DFT results

gaseous CdCl, name: cadmium monochloride by ωB97M-V//ωB97X-D3(BJ) → Cd 5s share of the orbital emptied by vertical ionization 66 %, Cl 3p share of the orbital emptied by vertical ionization 21 %, share of the orbital emptied by vertical ionization that lies outside the free atoms' occupied shells 10 %, root-mean-square radius of the orbital emptied by vertical ionization 1.9 Å
gaseous CdI, name: cadmium monoiodide by ωB97M-V//ωB97X-D3(BJ) → Cd 5s share of the orbital emptied by vertical ionization 57 %, I 5p share of the orbital emptied by vertical ionization 32 %, share of the orbital emptied by vertical ionization that lies outside the free atoms' occupied shells 9 %, root-mean-square radius of the orbital emptied by vertical ionization 2.2 Å